Nb₂MgB₅ (space group No. 166) by r²SCAN => enthalpy of formation -0.6 eV per atom
RhAuF₆ (space group No. 148) by r²SCAN => enthalpy of formation -1.4 eV per atom
calcium hexafluoroplatinate (CaPtF₆) (space group No. 148) by r2SCAN+rVV10 => enthalpy of formation -2.6 eV per atom
barium metatantalate (BaTa₂O₆) (space group No. 123) by r²SCAN => enthalpy of formation -3.2 eV per atom